[DFT (r2SCAN)] hexagonal Laves phase Co2Mg: interband ε2 (3 eV) = 8.7, interband ε2 (5 eV) = 6.7
[DFT (r2SCAN)] Pt6PdSc (P4/mmm): interband ε2 (3 eV) = 15, interband ε2 (5 eV) = 6.8